Simulation summary

[r²SCAN ΔSCF on r²SCAN+rVV10 geometries] ZnO(0001) (wurtzite, hydroxylated, 5.6 bridging OH/nm²), surface Zn atom (bonded to H and 3 O; 1.1 Å below the adsorbate-free surface's top heavy atom) beside reacted SiH3(NiPr2) (split into C6H16NSi (on O) and H (on Zn)), coverage 0.92 per nm² (remark: its lab check passed, but had no case like this; the slab has an unscreened polarization field; other products may be lower): final-state (screening) part of the Zn 2p3/2 shift (relative to the substrate's own line) = -0.24 eV